aqueous NH2O⁻ cleavage of edge-site SiH-H (Si-H bond) on a 10-atom Si cage with H capping as on a (100) face, a cluster model of silicon, 3 extra explicit H2O, [etchant] = 1 M, associative pathway / ωB97M-V/SMD//B3LYP-D4 (remark: this method missed its lab check) / Eel(reactant complex) − Eel(separated reactants): -30.6 kJ/mol / electronic energy of the first transition state (Si-O bond formation) relative to the separated reactants: -42.7 kJ/mol / electronic energy of the intermediate adduct with respect to the isolated reactants: -58.9 kJ/mol / TS2 electronic energy referenced to the free reactants (Si-H bond-breaking and H-transfer step): 8.8 kJ/mol / electronic energy of the post-reactive complex measured from the reactants at infinite separation: -99.1 kJ/mol